W₅Mn [Cmmm] was studied in HSE06 hybrid DFT, where its calculated band-gap energy equals 0.00 eV.
Within r2SCAN meta-GGA, In₃GaPAs₃ [Cm] is found to have a calculated band-gap energy of 0.30 eV.
Within DD-PBE0, C₁₀H₁₀Cl₄N₂Pt [C2/m] (at 1.5 GPa) is found to have a calculated band-gap energy of 2.95 eV.
TaPt₃Se₈ [C2/m] (at 2 GPa) was studied in HSE06+D3(BJ), where its calculated band-gap energy equals 0.00 eV.
lanthanum fluoride [P6₃/mmc] (uniaxial strain ∥ [0001]: -2%) was studied in QSGW, where its calculated band-gap energy equals 12.77 eV. Experimentally, unstrained LaF3 (P-3c1) has a band gap of 9.7 eV.
Within optB86b-vdW, barium magnesium tungstate [P4/mmm] (P4/mmm atomic arrangement with 67% mixed pairs) is found to have a calculated band-gap energy of 1.33 eV.
plutonium dodecaboride [Fm3̄m] (+3% strain along the [001] axis, no transverse cell relaxation) was studied in DFT (PBEsol), where its calculated band-gap energy equals 0.00 eV.
Within DFT (PBEsol), NiZrGeAs [P4/nmm] (shear strain of +0.75% between the [110] and [001] directions) is found to have a calculated band-gap energy of 0.00 eV.
MgCu₅S₅Se [P3m1] was studied in HSE03, where its calculated band-gap energy equals 0.00 eV.
Within HSE06 hybrid DFT, Rb₂ReF₆ [P3̄m1] (at the lattice parameters of K₂ReF₆) is found to have a calculated band-gap energy of 4.08 eV.
C₅H₁₂Te₄ [I4̄] was studied in v2-sregTM, where its calculated band-gap energy equals 2.45 eV.
Cd2SeTe [R3m] was studied in B1WC, where its calculated band-gap energy equals 1.03 eV.
Within HSE06+D3(BJ), C8H4F2O2 [C2/c] is found to have a calculated band-gap energy of 4.41 eV.
Within rev-vdW-DF2, Sb₃Ga₃N₅As [P3m1] (+0.5% biaxial strain parallel to (0001)) is found to have a calculated band-gap energy of 0.00 eV.
Within HSE06 hybrid DFT, Ti₆NiAs₂ [P6̄2m] is found to have a calculated band-gap energy of 0.00 eV.
Within PBE0, Ag₂SiSeTe₂ [Cmc2₁] (+1.6% biaxial strain parallel to (100)) is found to have a calculated band-gap energy of 1.54 eV.